First-principles data

Compound	Space group	Case	Functional	Remark	Result
W4FeSi2B	I4/mcm	-	r2SCAN	-	mass density 13.83 g/cm^3; cohesive energy 6.70 eV per atom; density of states at the Fermi level 0.51 per eV per atom
NaFeCrO4	Pc	-	r²SCAN+U	-	mass density 3.84 g/cm^3
Rb2LiCrBr6	P-3m1	-	r²SCAN+rVV10	-	net magnetic moment μ 0.00 Bohr magnetons per atom
Cs2NaMnF6	I4/mmm	-	r²SCAN+U	the magnetic order is undecided	maximum on-site magnetic moment 3.32 Bohr magnetons; magnetisation μ0M 0.28 T; magnetic energy difference ΔE = E_other − EFM (lowest-energy other order) 0.0 meV per magnetic atom
Cs2InSbI6	C2/m	-	HSE06	-	calculated energy gap 0.41 eV
Li2Ba2BeSi5O14	C2	gap: G0W0	the Bethe-Salpeter equation (on r²SCAN's bands, from G0W0's gap)	-	calculated optical gap (first bright exciton, based on the G₀W₀ band gap) 7.66 eV
Ca2LaSbO6	P2_1/c	-	HSE06	-	calculated direct gap Eg^dir 5.77 eV
NiGa	P2_13	-	r²SCAN+rVV10	-	net magnetic moment μ 0.00 Bohr magnetons per atom
Li2Si2O5	Ccc2	-	evGW0	-	calculated energy gap 9.36 eV
Ba2Ga3Si	P6/mmm	-	r2SCAN	-	net magnetic moment μ 0.00 Bohr magnetons per atom
Cs3PdH5	P4/mbm	-	r2SCAN	-	mass density 4.04 g/cm^3; energy above the convex hull of competing phases -2 meV/atom; cohesive energy 2.31 eV per atom
Na2GeN2	Pbcn	no spin	r²SCAN+rVV10	-	atomic volume 13.5 A^3/atom
OsAsSe	P2_1/c	-	r2SCAN	-	atomic volume 17.8 A^3/atom
NaCuS	P63/mmc	-	HSEsol	-	calculated energy gap 1.51 eV
PbOsCl6	R-3	-	r²SCAN+rVV10	-	modulus of elasticity in shear 13 GPa; tensile modulus 34 GPa
MnFeO2	I-42d	-	r²SCAN+U	-	E_f -1.66 eV per atom